reaction Al(Me-amd)(C2H5)2* → Al(Me-amd)(C2H5)* + C2H5* on Al-terminated NiAl(100), Me-amd: N,N'-dimethylacetamidinate; rev-vdW-DF2; stretched Al-C bond length in the TS geometry (bond breaking) 3.59 angstrom; imaginary frequency of the transition state (magnitude, rigid slab) 66 cm-1; ZPE correction to the forward barrier -0.04 eV
reaction Al(CH2CHCH2)(N(CH3)2)2* → Al(N(CH3)2)2* + CH2CHCH2* on Al-terminated Ni2Al3(10-11); rev-vdW-DF2 (remark: the barrier may be too low, as DFT didn't follow the whole path; the barrier may be far too high, as the path may not begin at the reactant's lowest pose); stretched Al-C bond length in the TS geometry (bond breaking) 3.17 angstrom; imaginary frequency of the transition state (magnitude, rigid slab) 42 cm-1; q_ads(TS), net Bader charge -1.74 e; ZPE correction to the forward barrier 0.00 eV
Al(CH3)Cl2(a) → AlCl2(a) + CH3(a) on the rhodium (100) surface; rev-vdW-DF2 (remark: the saddle is mainly another motion than the bond's breaking); stretched Al-C bond length in the TS geometry (bond breaking) 2.34 angstrom; imaginary frequency of the transition state (magnitude, rigid slab) 35 cm-1; q_ads(TS), net Bader charge 0.48 e; ZPE correction to the forward barrier -0.01 eV
AlH(CH3)2* dissociation to AlH(CH3)* and CH3* on the Al-terminated Al3Ti(110) surface at a precoverage of 6.4 I nm⁻², lateral cell area: 1.4 nm²; rev-vdW-DF2 (remark: the layer has a lower arrangement that the search missed; the surface itself rearranges; counts from the reactant's rearranged layer); stretched Al-C bond length in the TS geometry (bond breaking) 2.17 angstrom; imaginary frequency of the transition state (magnitude, rigid slab) 90 cm-1; q_ads(TS), net Bader charge -0.11 e; ZPE correction to the forward barrier -0.01 eV
the reaction Al(CH3CH(CH2)CH3)3* → Al(CH3CH(CH2)CH3)2* + CH3CH(CH2)CH3* on Al-terminated RuAl(100) precovered with 1.9 tmm per nm², 1.61 nm² cell, tmm: trimethylenemethane; rev-vdW-DF2; stretched Al-C bond length in the TS geometry (bond breaking) 2.33 angstrom; imaginary frequency of the transition state (magnitude, rigid slab) 527 cm-1; q_ads(TS), net Bader charge -0.55 e; ZPE correction to the forward barrier -0.02 eV
reaction Al(CH3CH(CH2)CH3)(dmap)* → Al(dmap)* + CH3CH(CH2)CH3* on Al/Cu-terminated η2-CuAl(001) (axes b < c < a), dmap: 1-dimethylamino-2-propoxide; rev-vdW-DF2; stretched Al-C bond length in the TS geometry (bond breaking) 2.79 angstrom; imaginary frequency of the transition state (magnitude, rigid slab) 40 cm-1; q_ads(TS), net Bader charge -0.22 e; ZPE correction to the forward barrier -0.04 eV